Simulation summary

Calculations on one H2 molecule in Si2N2O in non-crystalline form (bottleneck of a single cell, ring of 5 Si + 4 N + 1 O, center 1.87 Å from nearest unperturbed host atom, min. contact H–N 1.93 Å) with PBE0-D3(BJ) on r²SCAN+rVV10 geometries (remark: not checked against measurements; a learned potential made the glass) yield an overall permeation barrier along the optimal minimum-energy path (MEP) through the glass, referenced to the isolated gas species of 1.50 eV and an Ea for diffusion (highest transition state on the easiest route through the glass vs. the most stable site) of 1.65 eV.

Calculations on the intermediate in the aqueous cleavage of the Si-N bond of Si(OH)3-NHSi(OH)3 (a cluster model of silicon nitride) by HF2⁻ (3 further explicit waters, etchant at 1 mol/L, associative path; at this point: adduct) with ωB97M-V/SMD//B3LYP-D4 yield a WBI(Si–N_leaving) of 0.40, an IAO net charge q(Si) of the central atom of 1.90 e, an IAO partial charge of the leaving nitrogen atom of -0.98 e and a WBI of the newly formed Si–F bond of 0.52.

Calculations on gaseous AsH2(OtBu) (name: (tert-butoxy)arsine) with ωB97M-V without VV10//ωB97X-D3(BJ) yield a magnitude of the dipole moment of 1.38 D.

With transition-state theory with Eckart tunneling on PW6B95-D3(BJ)//ωB97X-D3(BJ), we obtain for the protolytic elimination of CH3CHCH2 from Ir(CH2CHCH2)(CO)3 + N2H4 to form Ir(NH2NH)(CO)3 in the gas phase (remark: the same calculation in ωB97M-V missed its lab check on rates) a log10 of the bimolecular rate constant in cm³/(molecule·s) at 100 °C (high-pressure limit) of -24.2, a log10 of the bimolecular rate constant in cm³/(molecule·s) at 200 °C (high-pressure limit) of -22.3, a log10 of the bimolecular rate constant in cm³/(molecule·s) at 300 °C (high-pressure limit) of -20.9 and a log10 of the bimolecular rate constant in cm³/(molecule·s) at 400 °C (high-pressure limit) of -20.0.

Calculations on an ordered monolayer of the aminosilane C22H49NSi (O-H* + R-SiMe2(NMe2) → O-SiMe2R* + HNMe2, R = octadecyl) on hydroxylated α-Al2O3(0001) surface with 15.3 bridging OH groups per nm² (packing density 3.41 molecules/nm², 2 per supercell) with rev-vdW-DF2 yield a number of tail bonds in the gauche conformation of 0 per cell, an average number of molecule–surface bonds of 1 per molecule and an average Si(molecule)–O(surface) bond distance of 1.68 Å.

Calculations on Cu on a lattice site (Cu_{Ge}) in diamond-cubic germanium (most favourable atomic arrangement for each defect charge) with r2SCAN meta-GGA yield an Ω_rel for q = -2 with EF at the valence-band maximum of -2.2 Å3, an Ω_rel for q = -2 with EF at the conduction-band minimum of -17.1 Å3, a (dE_f/dε_∥)_min over orientations, (001) biaxial strain, tension positive, q = -2, EF = E_VBM of -49 meV/%, an upper bound over defect orientations of the formation energy change per unit tensile biaxial strain in the (001) plane, charge -2, Fermi level at VBM of 44 meV/%, a dE_f/dε for uniaxial stress ∥ [110] (ε > 0 in tension, q = -2, EF = E_VBM, min. over orientations) of -24 meV/% and an upper limit over orientations of the formation energy vs. tensile strain slope, uniaxial stress along [110], charge -2, Fermi energy at the valence band edge of 21 meV/%.

Calculations on rutile TiO2 with 2 La for Ti and 2 Cl for O in 8 formula units (lowest arrangement found, stress-free, space group P1, the ideal rutile cell's axes a ≤ b, single domain at 0 K and fixed strain) with DFT (PBEsol) (remark: the same calculation in r2SCAN+rVV10 missed its lab check; the rutile cell is probably only metastable; the rutile cell is partly reconstructed; undoped rutile TiO2 comes out much too soft) yield a directionally averaged static relative permittivity εr of 27.7, a static dielectric tensor component εaa of 29.7, a b-axis static dielectric constant of 29.6 and a total (ionic + electronic) dielectric constant in the c direction of 23.7.

Calculations on a melt-quenched TaN interlayer about 20 Å thick between bcc Mo(110) electrodes (min. energy over 3 small samples, stack read from bottom to top, orientation relationship: close-packed rows parallel) with r2SCAN meta-GGA (remark: this method missed its lab check; a learned potential made the glass; it has moments that may be an artifact) yield a minimum rigid work of separation over all cuts of 4.26 J/m^2, a relaxed separation work at the cut weakest under rigid separation of 3.09 J/m^2, a rigid W_sep at the lower Mo/TaN interface of 5.29 J/m^2 and a rigid W_sep between the TaN and the upper Mo of 6.02 J/m^2.

Calculations on Ir(hfac) adsorbed on Ir(111) (hfac: hexafluoroacetylacetonate) with rev-vdW-DF2 yield an adsorbate net charge from Bader charge analysis of -0.06 e, a change in work function due to adsorption of one adsorbate per 1.61 nm² of -0.27 eV and an ω_max of the adsorbate (harmonic) of 3159 cm-1.

Calculations on tetrakis(dimethylamido)hafnium adsorbed on a full inhibitor layer of 2,2,6,6-tetramethyl-3,5-heptanedione (enol) (bound by Hthd + OH* → C11H19O2* + H2O; 1.7 per nm²) on a-HfO2 with an OH site density of 6.7 sites/nm² (1.19 nm² supercell) with transition-state theory on r²SCAN+rVV10 (remark: not checked against measurements; one patch of a glass that a learned potential made; with estimated vibrations) yield a log10(k_des/s⁻¹) for molecular desorption at 150 °C of 12.6.

With BEEF-vdW on rev-vdW-DF2 geometries, we obtain for an ordered monolayer of the phosphonic acid C12H27O3P (R-PO(OH)2 → RPO3H* + H*, R = dodecyl, H* on a surface anion) on bare wurtzite ZnO(10-10) (2.39 molecules per nm², 2 per cell) (remark: this kind of calculation missed its lab check; such changes were mostly too negative) a work function shift ΔΦ on coating (vacuum-level step, excluding band bending) of -0.37 eV.

With PBE0-D3(BJ) on r²SCAN+rVV10 geometries, we obtain for one N2 molecule in phosphosilicate glass (PSG) with P:Si = 1:8 (Si32P4O74 model) (most stable location in one simulation box, center-to-nearest-atom distance in undisturbed glass: 3.21 Å, shortest contact: N···O 3.08 Å) (remark: not checked against measurements; the glass is a bond-switching model) a binding energy of the dissolved species in the host (free gas as zero, negative if bound) of -0.32 eV.

With LAK on r²SCAN geometries, we obtain for an O atom (bonded to 3 In and 1 Zn; 2.94 Å from the defect) at interstitial H (charge -1; as a hydroxyl; nearest metals Zn at 2.4 Å, Zn at 2.5 Å, In at 2.7 Å, Zn at 2.9 Å and Zn at 3.3 Å) in amorphous InGaZnO_x (In/Ga/Zn molar ratio 5/1/6) (remark: such values missed their lab check; a learned potential made the glass; it may ionize in a larger cell; metals trap two of the electrons, and in HSE06 such forms are almost never as stable as charge +1) a ¹⁷O quadrupole coupling C_Q (eQV_zz/h) of -2.17 MHz.

Calculations on the antipolar Pbca phase of ZrO2 with 6.25% of the cations replaced by Ga, another 6.25% by Sc and 3.12% of the O atoms removed for charge compensation (fully relaxed Zr28Ga2Sc2O62 supercell, one special quasi-random structure) with DFT-LDA (remark: not checked against measurements) yield a computed electronic band gap (counting any defect levels) of 3.61 eV.

Calculations on trigonal Pd2Al3 in P-3m1 (at stoichiometry) with PBEsol + transition-state theory with r²SCAN vibrations (remark: the same calculation in r2SCAN missed its lab check on diffusion in compounds; a lower path may exist) yield an Ea(Df.u., ∥ c, 300 °C) for net transport of whole formula units, non-tracer of 3.35 eV, a log10[Df.u. (cm² s⁻¹)] for net mass transport, not tracer diffusion, at 100 °C, ∥ c of -44.7, a log10[Df.u. (cm² s⁻¹)] for net mass transport, not tracer diffusion, at 300 °C, ∥ c of -28.9 and a log10[Df.u. (cm² s⁻¹)] for net mass transport, not tracer diffusion, at 400 °C, ∥ c of -24.6.

With transition-state theory on optB88-vdW//r²SCAN+rVV10, we obtain for trimethylgallium adsorbed on a full inhibitor layer of (dimethylamino)trimethylsilane (bound by SiMe3(NMe2) → SiC5H14N* + ½ H2; 2.0 per nm²), less one molecule per cell, on clean (110) facet of Mo (1.54 nm² supercell) (remark: not checked against measurements; with estimated vibrations) an Arrhenius activation energy of molecular desorption at 250 °C of 1.68 eV, a log10(k_des/s⁻¹) for molecular desorption at 150 °C of -1.6, a log10(k_des/s⁻¹) for molecular desorption at 250 °C of 2.2 and a log10(k_des/s⁻¹) for molecular desorption at 350 °C of 4.8.

With RPBE//rev-vdW-DF2, we obtain for an adlayer of AlCl on Al/Ir-terminated IrAl(110) (1.02 nm² cell) (remark: not checked against measurements; the surface itself rearranges; a forced packing, past saturation) an average adsorption energy per adsorbate at a coverage of 10.8 nm⁻² (negative if bound) of -1.73 eV.

With CCSD(T)//PBE0-D3(BJ), we obtain for the gas-phase reaction TiCp2Cl2 + NH3 → TiCpCl2(NH2) + CpH (remark: not checked against measurements) a ΔH_rxn at 298 K of 47.2 kJ mol⁻¹.

With HSE06-D3(BJ)//r²SCAN+rVV10, we obtain for the reaction Si(nPr)(OMe)3 → Si(nPr)(OMe)2* + OMe* (Si(nPr)(OMe)3 = trimethoxy(propyl)silane) on Cu2O(100) with 5.6 bridging OH per nm² (a model of copper's native oxide) (1.43 nm² cell) (remark: not checked against measurements; a product has no bond to the surface, and might desorb) a reaction energy with the products still adsorbed and the surface annealed, referenced to the separated reactants of -1.29 eV.

With r2SCAN meta-GGA, we obtain for an O atom (neighbours Ga at 1.85 Å (which has 3 O), Ga at 1.86 Å (4 O), Ga at 1.97 Å (5 O); 2.99 Å from the defect) at an O vacancy (charge +1; the missing O was bonded to 4 Ga; nearest metals Ga at 1.9 Å, Ga at 2.2 Å, Ga at 2.3 Å, Ga at 2.4 Å and Ga at 3.5 Å) in amorphous InGaO_x (In/Ga = 1/5) (remark: a learned potential made the glass; it may ionize in a larger cell; this form is never the stable one in HSE06) a s-like net spin within the atom's PAW radius of 0.007 electrons and a p component of the local spin magnetization in the PAW sphere of 0.033 electrons.

With PBEsol with spin-orbit coupling, we obtain for an α-In2Se3-type monolayer of In2Se3 (at +2% biaxial strain, relaxed from a polar start, fourfold metal below and sixfold above) (remark: not checked against measurements) a computed electronic band gap of 0.71 eV.

With RPBE-D3//r²SCAN+rVV10, we obtain for hydroxylated anatase TiO2(001) (4.7 terminal OH per nm²) with adsorbed TiI4 (not dissociated, surface concentration 0.78E14 cm-2) (remark: not checked against measurements; the real surface's reconstruction is left out) an electronic adsorption energy ΔE_ads, exothermic negative of -0.30 eV.

With RPBE, we obtain for an adsorbed Cu monomer on a pseudomorphic Ru double layer on Rh(111) (remark: the same calculation in r2SCAN+rVV10 missed its lab check on metal adatoms; the added element's arrangement is assumed) a ΔE_ads from the free atom (negative = exothermic) of -2.675 eV.

Calculations on the gas-phase ion-pair formation e⁻ + InO(OH) → InO⁺ (as loosely held pieces) + OH⁻ + e⁻ with ωB97M-V//ωB97X-D3(BJ) (remark: not checked against measurements) yield a thermochemical reaction threshold ΔE(0 K) of 10.08 eV.